First-principles data

[DFT-LDA] rhombohedral CdSe₄Sn₃ (R3̄m), neutral Se vacancy (V_Se) (next to 3 Cd and 3 Sn), calculated in a cell of 32 atoms: computed energy separation between the highest filled and lowest empty states = 0.105 eV
[r²SCANh] monoclinic GeMgNb₂O₈ (Cm): computed widest DOS gap near the Fermi level EF = 4.576 eV, computed energy separation between the highest filled and lowest empty states = 4.576 eV
[MACE-MPA-0 (machine-learned potential)] orthorhombic ordered Hf₀.₅Ti₀.₅Pd₂ (Cmmm): Voigt–Reuss–Hill shear modulus = 40.76 GPa, Hill Young's modulus EH = 111.9 GPa, highest phonon frequency at q = 0 for the cell used in the calculation = 190.5 1/cm, energy relative to the composition-weighted average of TiPd₂ and HfPd₂ in their I4/mmm forms = 10.22 meV/atom, isotropic Poisson ratio (VRH) = 0.373, longitudinal sound velocity vl (polycrystalline) = 4.286 km s⁻¹
[HSE] Ga₃Mg₂Pd₂, slab cut parallel to the (001) plane, approximately 12 Å thick, indexed in the ordered unit cell, with Zn on the outermost Ga sites: computed energy gap = 0.00 eV